DFT results

| compound | symmetry | case | theory | remark | result |
|---|---|---|---|---|---|
| monoclinic Tb4Fe3B6(001) surface | C2/m | outermost layer half a plane of Fe, subsurface 2 Tb | r²SCAN | - | surface energy per unit area 1.08 J m-2 |
| Sr2CaP2 | Ibam | interstitial Ca | r2SCAN+rVV10 with HSE06 band edges | further charges may be stable | (2+/+) thermodynamic transition level above the valence band edge 1.78 eV; (2+/+) thermodynamic transition level below the conduction band edge 0.18 eV; (+/0) thermodynamic transition level above the valence band edge 1.84 eV; (+/0) thermodynamic transition level below the conduction band edge 0.12 eV |
| D019 Co3Pt | P63/mmc | dilute Sn solute | r²SCAN | it replaces Pt | solution enthalpy at the solid solubility limit 1.46 eV; volume change 4.6 Å³ per solute atom |
| tetragonal CuScOSe(101) surface | P4/nmm | outermost layer Sc, subsurface CuO, from the bulk band edges | r²SCAN | - | EA 2.29 eV |
| orthorhombic La3InO6(100) surface | Cmc21 | outermost layer half a plane of O, subsurface La, half a plane of O and LaInO2 | r²SCAN | - | filled surface-state position with respect to the VB maximum 0.29 eV; mean of the two principal surface stresses (tension positive) -0.1 N/m |
| tetragonal ordered CdTe0.5S0.5(001) surface | I-42d | outermost layer half a plane of Cd, subsurface TeS, from the bulk band edges | HSE | - | VBM depth below vacuum 5.73 eV |
| monoclinic Bi3In5S12(20-1) surface | C2/m | outermost layer half a plane of In, subsurface 2 S | r²SCAN | - | shift of the outer In atoms toward the vacuum, relative to the slab midplane -0.49 Å |
| monoclinic ZnP2S6 | C2/c | F on the S site (F_S), crystallographic site 8f, atomic coordinates (0.11, 0.09, 0.59) | r2SCAN with HSE06 band edges | - | zero-phonon transition energy for hole capture by the q = -1 defect 1.56 eV; reorganisation energy λ for hole capture by a centre of charge -1 1.00 eV; emission peak energy for radiative hole capture in charge state -1 0.57 eV; emission FWHM at 300 K for hole capture in charge state -1 0.54 eV |
| hexagonal La3CoAlS7(10-10) surface | P63 | outermost layer half a plane of Co, subsurface S | r²SCAN | - | averaged surface energy E_surf 0.67 J m-2; filled surface-state position with respect to the VB maximum 0.32 eV; mean tensile surface stress averaged over in-plane directions -0.2 N/m |
| tetragonal EuRu2Si2(001) surface | I4/mmm | outermost layer half a plane of Eu, subsurface Si | r²SCAN | - | surface energy per unit area 1.31 J m-2 |
| trigonal ordered In0.25Ga0.75N | P3m1 | O on the N site (O_N), Wyckoff position 1b (1/3, 2/3, 0.92), in equilibrium with the host's decomposition products | r2SCAN with HSE06 band edges | - | defect formation enthalpy with the Fermi energy at midgap -0.50 eV |
| monoclinic technetium trioxide fluoride (TcO3F) | P21/c | - | r2SCAN+rVV10 | - | layer thickness d (between outermost atomic centres) 4.65 Å; bulk interlayer spacing 5.67 Å; distance of closest approach between atoms of different layers 2.91 Å |
| orthorhombic Cu2ZnGeSe2S2 | Pmn21 | F on the S site (F_S), 2a position (0, 0.34, 0.11), optimal growth conditions for forming this defect | r2SCAN with HSE06 band edges | - | ΔEf(q = +1) with the Fermi energy at the VBM 0.89 eV; ΔEf(q = 0) with the Fermi energy at the VBM 1.74 eV; ΔEf(q = -1) with the Fermi energy at the VBM 2.35 eV |
| Hf5C4N | Immm | - | r²SCAN | - | distance between the nearest hafnium and carbon atoms 2.27 Å; distance between the nearest hafnium and nitrogen atoms 2.31 Å |
| Fe0.25Ti0.75Pt3 | Pm-3m | statistically disordered mixed crystal | r²SCAN | - | ⟨dNN(Fe–Pt)⟩ 2.77 Å; ⟨dNN(Ti–Pt)⟩ 2.76 Å |
| MoSn2 | P6222 | (10-11) surface, ending in Sn over Sn and MoSn | r²SCAN | - | workfunction 4.27 eV |